harmonic transition-state theory on r2SCAN+rVV10//rev-vdW-DF2 run on cyclo[CH(SiI)CHCHCHCH]* ⟶ (Cp)* + SiI* on NbSi2(10-12) with Si termination (remark: the same calculation in rev-vdW-DF2 missed its lab check on barriers; the barrier may be too low, as DFT didn't follow the whole path) finished: log10 of the forward rate constant in s⁻¹ (200 °C) = 7.6, log10 of the forward rate constant in s⁻¹ (300 °C) = 8.7, log10 of the forward rate constant in s⁻¹ (400 °C) = 9.6
HSE06 on r2SCAN geometries run on amorphous In-Ga-Zn-O (In:Ga:Zn = 2:1:1), O atom (bonded to 2 In and 1 Ga at 1.89 to 2.11 Å), defect-free, quenched sample 6 (remark: such values missed their lab check; a learned potential made the glass) finished: quadrupole coupling C_Q of ¹⁷O = 4.22 MHz
r²SCAN run on the (501)[010] symmetric tilt grain boundary in C11b WSi2 finished: shortest Si-Si distance = 2.26 Å, shortest Si-W distance = 2.50 Å, shortest W-W distance = 2.87 Å
transition-state theory on rev-vdW-DF2//r2SCAN+rVV10 run on amorphous MoO3 with 4.1 OH per nm² (a model of molybdenum's native oxide), (dimethylamino)trimethylsilane adsorbed, 1.46 nm² cell (remark: not checked against measurements; a lower, reacted state exists; an electron probably moves on adsorption; one patch of a glass that a learned potential made; the adsorbed molecule is an ion) finished: Arrhenius activation energy of molecular desorption (250 °C) = 0.71 eV, log10 of the rate constant of molecular desorption in s⁻¹ (150 °C) = 9.1, log10 of the rate constant of molecular desorption in s⁻¹ (250 °C) = 10.8, log10 of the rate constant of molecular desorption in s⁻¹ (350 °C) = 11.8, log10 of the rate constant of molecular desorption in s⁻¹ (450 °C) = 12.6
optB88-vdW//rev-vdW-DF2 run on surface-bound N atom on Si-terminated CoSi2(111) (remark: the same calculation in rev-vdW-DF2 missed its lab check; the surface itself rearranges) finished: formation energy (against NH3(g) and H2(g)) = 1.15 eV
B2GP-PLYP-D3(BJ)//ωB97X-D3(BJ) run on gas-phase ion-pair formation e⁻ + Rh(thd) → Rh⁺ + thd⁻ + e⁻, thd: 2,2,6,6-tetramethyl-3,5-heptanedionato (remark: not checked against measurements; a ground state's spin is unsure; an atom's spin-orbit lowering may be too small) finished: thermochemical threshold energy at 0 K = 7.92 eV
harmonic transition-state theory on rev-vdW-DF2 run on AlFI* → AlF* + I* on Al/Ir-terminated IrAl(110) (remark: this method missed its lab check on barriers; DFT didn't follow the whole path) finished: log10 of the forward rate constant in s⁻¹ (200 °C) = 10.6, log10 of the forward rate constant in s⁻¹ (300 °C) = 10.9, log10 of the forward rate constant in s⁻¹ (400 °C) = 11.1, log10 of the backward rate constant in s⁻¹ (300 °C, per site at unit coverages) = 6.7
transition-state theory on ωB97M(2)//PBE0-D3(BJ) run on gas-phase reaction Ag(OMe) → AgH + HCHO (remark: not checked against measurements) finished: log10 of the high-pressure rate constant in s⁻¹ (200 °C) = 0.5, log10 of the high-pressure rate constant in s⁻¹ (300 °C) = 2.7, log10 of the high-pressure rate constant in s⁻¹ (400 °C) = 4.4